DFT results

Q: What does PW91 give for lutetium tantalate (LuTaO4) in P-4m2?
A: The hole mass (harmonic mean over directions) is 1.442 m_e.

Task: estimate the PBE+D3(BJ) result for MgInAlO4 in R3m (-1% uniaxial strain along [1-100]) (remark: doubtful).
Answer: hole mass (harmonic mean over directions) 2.610 m_e

Task: estimate the PBEsol result for In3Al2P5 in I-4m2.
Answer: hole mass (harmonic mean over directions) 0.231 m_e

Q: What does LDA give for GaAlN2 in P3m1?
A: The hole mass (harmonic mean over directions) is 0.667 m_e.

Task: estimate the PBE result for HfZrSn2Se8 in C2 (biaxially strained by -3% in the (010) plane, cell otherwise fixed) (remark: doubtful).
Answer: hole mass (harmonic mean over directions) 0.592 m_e

Task: estimate the AM05 result for RbLaHf2S6 in P4/mmm.
Answer: hole mass (harmonic mean over directions) 0.684 m_e

Q: What does PBE give for PbGe2SiO8 in C2 (uniaxial strain ∥ [100]: +1%, transverse dimensions constant) (remark: doubtful)?
A: The hole mass (harmonic mean over directions) is 4.451 m_e.

Q: What does revPBE give for zinc-blende gallium(III) phosphide in F-43m?
A: The hole mass (harmonic mean over directions) is 0.222 m_e.
In experiments on it, the hole mass is 0.5 m_e (298 K).

Task: estimate the LDA result for Li4PCl in R-3m.
Answer: hole mass (harmonic mean over directions) 0.448 m_e

Q: What does PBE give for Ba2ZrTiO6 in P4/mmm (+1% biaxial strain in the (100) plane) (remark: doubtful)?
A: The hole mass (harmonic mean over directions) is 1.263 m_e.

Q: What does PBEsol give for YScGa2O6 in R3 (remark: doubtful)?
A: The hole mass (harmonic mean over directions) is 2.116 m_e.

Q: What does r²SCAN+D3(BJ) give for Sn2SSe3 in P-3m1 (+0.5% biaxial strain in the (0001) plane)?
A: The hole mass (harmonic mean over directions) is 0.662 m_e, the energy relative to the unstrained cell is 0.527 meV/atom and the mean in-plane stress, positive in tension is 0.682 GPa.